Simulation summary

HSE06 ΔSCF on r2SCAN+rVV10 geometries gives a surface Zn atom (bonded to 3 O, and to N of the adsorbate; 1.1 Å below the adsorbate-free surface's top heavy atom) beside the adsorbed product of the step O-H* + Ga(NMe2)3 → O-Ga(NMe2)2* + HNMe2 on hydroxylated wurtzite ZnO(0001) (5.6 bridging OH/nm²) (adsorbed at an areal density of 0.92/nm²) (remark: its lab check passed, but had no case like this; the slab has an unscreened polarization field; the slab's own field lowers the top's lines by roughly 0.2 eV against the substrate's; the product may have lower forms; less sure, as electrons probably drifted into a level that the hole pulls down) a XPS chemical shift of Zn 2p3/2 from the substrate component of 0.32 eV.
RPBE ΔSCF on r2SCAN+rVV10 geometries predicts that a Zn atom (bonded to 2 C, and to N and 2 Ta of the surface) of intact adsorbed ZnEt2 on structurally distorted (100)-oriented cubic TaN with a bare surface (adsorbed at an areal density of 0.65/nm²) (remark: not checked against measurements; the thin slab distorts; the surface is metastable, as it has a lower form; the slab is probably too thin, so it may be 0.4 eV off) has a work-function-corrected Zn 2p3/2 core-level shift relative to Zn bonded to 2 C in gaseous ZnEt2 (adsorbate-free surface Φ added) of -2.72 eV.